Within r2SCAN+U with the gap of HSE06, with independent particles, NiPd3O6 [Pbam] (gap: HSE06, wavelength: 337, period: 93, width: 28, height: 138) is found to have a n (film, λ = 337 nm) of 3.09 and an optical constant k of the film at 337 nm of 2.24.